Calculated properties

When a Si DB with 3 O back-bonds near a nitrided SiO2/Si0.75Ge0.25(110) interface (Si0.75Ge0.25 strained to Si) (6.1 Å into the amorphous SiO2 from interface 1, total charge 0, reaction: Si• + H2O → Si-OH + H) is calculated with r2SCAN + transition-state theory with a kT/h prefactor (remark: one path at one site in one model; the bonds that change differ from those named; only one step of a longer route, starting from an intermediate; the products have a lower arrangement; not checked against measurements), the log10 of the zero-point-corrected reverse rate per second (at 125 °C) is 3.4 and the log10 of the zero-point-corrected reverse rate per second (at 400 °C) is 7.5.
We ran r2SCAN + transition-state theory with a kT/h prefactor on a Si dangling bond (backed by two Si and one Ge, a model of the Pb1 centre) near the interface of SiO2 on biaxially strained Si0.5Ge0.5(001) (in-plane lattice constant of Si) (1.0 Å into the Si0.5Ge0.5 from interface 1, total charge -1, reaction: Si-H → bare Si + H in a nearby bond) (remark: one path at one site in one model; the bonds that change differ from those named; the same calculation in HSE06 missed its lab check) and found that its log10 of the zero-point-corrected reverse rate per second (at 125 °C) is 10.5 and its log10 of the zero-point-corrected reverse rate per second (at 400 °C) is 11.7.